At the DFT (r2SCAN) level, trigonal Ra2SiO4 (space group P-3m1) shows a first-step gravimetric water uptake from ice, relative to the starting solid of 13.2 %.